Calculated properties

With r2SCAN shifted to the HSE06 gap, we obtain for Na6(SO4)2IF in Fm-3m a zero-frequency electronic refractive index of 1.54, an electronic contribution to the dielectric constant of 2.38, a 589 nm refractive index of 1.56, an Abbe number (νd) of 62, a photon energy at which the direct absorption coefficient reaches 1 μm⁻¹ of 7.51 eV and a calculated absorption edge offset above Eg of 0.68 eV.
Calculations on Na2MgCoF7 in Imma with r2SCAN+U shifted to the HSE06 gap yield a zero-frequency electronic refractive index of 1.44, an electronic contribution to the dielectric constant of 2.08, a 589 nm refractive index of 1.46, a long-wavelength refractive-index anisotropy of 0.005, an optical birefringence at 589 nm of 0.007 and an Abbe number (νd) of 37.
Calculations on monoclinic KTh₂V₃O₁₂ (potassium thorium vanadium oxide) in C2/c, #15 with r2SCAN shifted to the HSE06 gap yield a zero-frequency electronic refractive index of 2.02, an electronic contribution to the dielectric constant of 4.07, a 589 nm refractive index of 2.07, a long-wavelength refractive-index anisotropy of 0.120, an optical birefringence at 589 nm of 0.132 and an Abbe number (νd) of 28.
Calculations on orthorhombic Na₂MnI₂Br₂ in Cmmm, #65 with r2SCAN+U+rVV10 shifted to the HSE06 gap yield a zero-frequency electronic refractive index of 1.89, an electronic contribution to the dielectric constant of 3.56, a 589 nm refractive index of 1.94, a long-wavelength refractive-index anisotropy of 0.045, an optical birefringence at 589 nm of 0.056 and an Abbe number (νd) of 25.
With r2SCAN shifted to the HSE06 gap, we obtain for BaSiF6 in R-3m a zero-frequency electronic refractive index of 1.46, an electronic contribution to the dielectric constant of 2.13, a 589 nm refractive index of 1.47, a long-wavelength refractive-index anisotropy of 0.017, an optical birefringence at 589 nm of 0.018 and an Abbe number (νd) of 130.
With r2SCAN shifted to the HSE06 gap, we obtain for Ca5(BO3)3F in Cm a zero-frequency electronic refractive index of 1.65, an electronic contribution to the dielectric constant of 2.71, a 589 nm refractive index of 1.66, a long-wavelength refractive-index anisotropy of 0.040, an optical birefringence at 589 nm of 0.042 and an Abbe number (νd) of 63. Measurements on it find a size of the birefringence of 0.053 (single crystal, at 589 nm).
Calculations on orthorhombic TaSe₂ (tantalum selenide) in Fmm2, #42 with r2SCAN+rVV10 shifted to the HSE06 gap yield a zero-frequency electronic refractive index of 4.59, an electronic contribution to the dielectric constant of 21.1, a 589 nm refractive index of 2.86, a long-wavelength refractive-index anisotropy of 1.946, an optical birefringence at 589 nm of 0.547 and a photon energy at which the direct absorption coefficient reaches 1 μm⁻¹ of 0.59 eV.
With r2SCAN shifted to the HSE06 gap, we obtain for monoclinic ZrSi₂O₆ in C2/c, #15 a zero-frequency electronic refractive index of 1.70, an electronic contribution to the dielectric constant of 2.88, a 589 nm refractive index of 1.71, a long-wavelength refractive-index anisotropy of 0.054, an optical birefringence at 589 nm of 0.058 and an Abbe number (νd) of 56.
Calculations on triclinic C₁₅H₁₈FeLiN in P-1, #2 with r2SCAN+rVV10 shifted to the HSE06 gap yield a zero-frequency electronic refractive index of 1.75, an electronic contribution to the dielectric constant of 3.08, a 589 nm refractive index of 1.78, a long-wavelength refractive-index anisotropy of 0.101, an optical birefringence at 589 nm of 0.120 and an Abbe number (νd) of 40.
With r2SCAN shifted to the HSE06 gap, we obtain for NaMgCoH6 in F-43m a zero-frequency electronic refractive index of 1.92, an electronic contribution to the dielectric constant of 3.69, a 589 nm refractive index of 1.96, an Abbe number (νd) of 35, a photon energy at which the direct absorption coefficient reaches 1 μm⁻¹ of 5.19 eV and a calculated absorption edge offset above Eg of 0.74 eV.
With r2SCAN+rVV10 shifted to the HSE06 gap, we obtain for orthorhombic KSnBr₃ (potassium tin bromide) in Cmcm, #63 a zero-frequency electronic refractive index of 2.12, an electronic contribution to the dielectric constant of 4.51, a 589 nm refractive index of 2.26, a long-wavelength refractive-index anisotropy of 0.092, an optical birefringence at 589 nm of 0.166 and an Abbe number (νd) of 9.2.
Calculations on rhombohedral TlRu(SO₄)₂ in R-3, #148 with r2SCAN shifted to the HSE06 gap yield a zero-frequency electronic refractive index of 1.85, an electronic contribution to the dielectric constant of 3.41, a 589 nm refractive index of 1.89, a long-wavelength refractive-index anisotropy of 0.021, an optical birefringence at 589 nm of 0.034 and a photon energy at which the direct absorption coefficient reaches 1 μm⁻¹ of 2.74 eV.
Calculations on K3Tl(SO4)2 in P-3m1 with r2SCAN shifted to the HSE06 gap yield a zero-frequency electronic refractive index of 1.62, an electronic contribution to the dielectric constant of 2.62, a 589 nm refractive index of 1.64, a long-wavelength refractive-index anisotropy of 0.023, an optical birefringence at 589 nm of 0.024 and an Abbe number (νd) of 46.
With r2SCAN shifted to the HSE06 gap, we obtain for CaNpTiO6 in P-31c a zero-frequency electronic refractive index of 2.09, an electronic contribution to the dielectric constant of 4.38, a 589 nm refractive index of 2.15, a long-wavelength refractive-index anisotropy of 0.252, an optical birefringence at 589 nm of 0.282 and an Abbe number (νd) of 25.
With r2SCAN shifted to the HSE06 gap, we obtain for monoclinic Ca₂AgScSe₄ (calcium silver scandium selenide) in P2/m, #10 a zero-frequency electronic refractive index of 2.57, an electronic contribution to the dielectric constant of 6.62, a 589 nm refractive index of 2.85, a long-wavelength refractive-index anisotropy of 0.122, an optical birefringence at 589 nm of 0.254 and a photon energy at which the direct absorption coefficient reaches 1 μm⁻¹ of 2.41 eV.
With r2SCAN+rVV10 shifted to the HSE06 gap, we obtain for monoclinic SmPaSe₄ (samarium protactinium selenide) in C2/m, #12 a zero-frequency electronic refractive index of 2.60, an electronic contribution to the dielectric constant of 6.75, a 589 nm refractive index of 2.96, a long-wavelength refractive-index anisotropy of 0.375, an optical birefringence at 589 nm of 0.603 and a photon energy at which the direct absorption coefficient reaches 1 μm⁻¹ of 2.18 eV.
With r2SCAN+rVV10 shifted to the HSE06 gap, we obtain for InGeTe3 in R-3 a zero-frequency electronic refractive index of 3.45, an electronic contribution to the dielectric constant of 11.9, a 589 nm refractive index of 4.25, a long-wavelength refractive-index anisotropy of 0.385, an optical birefringence at 589 nm of 0.817 and a photon energy at which the direct absorption coefficient reaches 1 μm⁻¹ of 1.47 eV.
With r2SCAN+rVV10 shifted to the HSE06 gap, we obtain for triclinic C₄H₁₀BaN₈O₆ in P-1, #2 a zero-frequency electronic refractive index of 1.75, an electronic contribution to the dielectric constant of 3.06, a 589 nm refractive index of 1.82, a long-wavelength refractive-index anisotropy of 0.466, an optical birefringence at 589 nm of 0.589 and an Abbe number (νd) of 9.8.
Calculations on Ba3Fe3NbSi2O14 in P321 with r2SCAN+U shifted to the HSE06 gap yield a zero-frequency electronic refractive index of 1.89, an electronic contribution to the dielectric constant of 3.58, a 589 nm refractive index of 1.94, a long-wavelength refractive-index anisotropy of 0.060, an optical birefringence at 589 nm of 0.070 and an Abbe number (νd) of 26.
With r2SCAN shifted to the HSE06 gap, we obtain for monoclinic BaNp₂F₈ (barium neptunium fluoride) in C2/m, #12 a zero-frequency electronic refractive index of 1.62, an electronic contribution to the dielectric constant of 2.61, a 589 nm refractive index of 1.63, a long-wavelength refractive-index anisotropy of 0.043, an optical birefringence at 589 nm of 0.049 and an Abbe number (νd) of 54.
With r2SCAN+U shifted to the HSE06 gap, we obtain for triclinic LiMn₂SnO₆ (lithium manganese tin oxide) in P1, #1 a zero-frequency electronic refractive index of 2.47, an electronic contribution to the dielectric constant of 6.09, a 589 nm refractive index of 2.82, a long-wavelength refractive-index anisotropy of 0.072, an optical birefringence at 589 nm of 0.616 and a photon energy at which the direct absorption coefficient reaches 1 μm⁻¹ of 1.62 eV.
With r2SCAN shifted to the HSE06 gap, we obtain for cubic Ba₂LuNbO₆ (barium lutetium niobium oxide) in Fm-3m, #225 a zero-frequency electronic refractive index of 2.08, an electronic contribution to the dielectric constant of 4.31, a 589 nm refractive index of 2.13, an Abbe number (νd) of 30, a photon energy at which the direct absorption coefficient reaches 1 μm⁻¹ of 4.53 eV and a calculated absorption edge offset above Eg of 0.00 eV.
With r2SCAN+rVV10 shifted to the HSE06 gap, we obtain for tetragonal RbBaPaSe₄ (rubidium barium protactinium selenide) in I4mm, #107 a zero-frequency electronic refractive index of 2.41, an electronic contribution to the dielectric constant of 5.80, a 589 nm refractive index of 2.80, a long-wavelength refractive-index anisotropy of 0.025, an optical birefringence at 589 nm of 0.095 and a photon energy at which the direct absorption coefficient reaches 1 μm⁻¹ of 2.23 eV.
Calculations on rhombohedral Tl₃Tm₃PaS₈ (thallium thulium protactinium sulfide) in R-3m, #166 with r2SCAN+rVV10 shifted to the HSE06 gap yield a zero-frequency electronic refractive index of 2.40, an electronic contribution to the dielectric constant of 5.74, a 589 nm refractive index of 2.60, a long-wavelength refractive-index anisotropy of 0.022, an optical birefringence at 589 nm of 0.084 and a photon energy at which the direct absorption coefficient reaches 1 μm⁻¹ of 1.87 eV.